Calculated properties

At the r²SCAN level, orthorhombic manganese tetraboride (MnB$_{4}$) [Immm] shows a states at the Fermi level of 0.058 per eV per atom.

At the r²SCAN level, rhombohedral vanadium iridium nitride V$_{2}$IrN [R$\bar{3}$m] shows a states at the Fermi level of 0.51 per eV per atom.

According to r²SCAN, orthorhombic TcAl$_{6}$ intermetallic [Cmcm] has a states at the Fermi level of 0.22 per eV per atom.

At the r²SCAN level, tetragonal La$_{2}$Rh$_{2}$AsPO$_{2}$ [P4mm] shows a states at the Fermi level of 0.36 per eV per atom.

At the r²SCAN level, orthorhombic CuAu$_{6}$Al intermetallic [Cmmm] shows a states at the Fermi level of 0.27 per eV per atom.

At the r²SCAN level, cubic iron chromium germanide Fe$_{2}$CrGe [F$\bar{4}$3m] shows a states at the Fermi level of 0.34 per eV per atom.

According to r²SCAN, monoclinic manganese iridium telluride MnIr$_{2}$Te$_{6}$ [C2/m] has a states at the Fermi level of 0.38 per eV per atom.

According to r²SCAN, trigonal La$_{2}$NiPd$_{3}$Al$_{2}$ intermetallic [P3m1] has a states at the Fermi level of 0.54 per eV per atom.

According to r²SCAN, tetragonal barium cobalt ruthenium arsenide BaCoRuAs$_{2}$ [I$\bar{4}$m2] has a states at the Fermi level of 0.44 per eV per atom.

At the r²SCAN level, tetragonal calcium zinc gallium germanide Ca$_{2}$Zn$_{4}$Ga$_{3}$Ge [P$\bar{4}$m2] shows a states at the Fermi level of 0.32 per eV per atom.

According to r²SCAN, tetragonal FeCoRh intermetallic [I4mm] has a states at the Fermi level of 0.52 per eV per atom.

According to r²SCAN, tetragonal SrCd$_{2}$Ga$_{2}$ intermetallic [I4/mmm] has a states at the Fermi level of 0.32 per eV per atom.

At the r2SCAN+rVV10 level, AgIn6Bi2 [P21/c] shows a states at the Fermi level of 0.45 per eV per atom.

According to r²SCAN, tetragonal Ca$_{3}$AgZn$_{2}$ intermetallic [P4/mmm] has a states at the Fermi level of 0.67 per eV per atom.

According to r²SCAN, Y2PdAl3 [P63/mmc] has a states at the Fermi level of 0.63 per eV per atom.

At the r²SCAN level, rhombohedral Sc$_{2}$Mg$_{3}$ intermetallic [R$\bar{3}$m] shows a states at the Fermi level of 0.66 per eV per atom.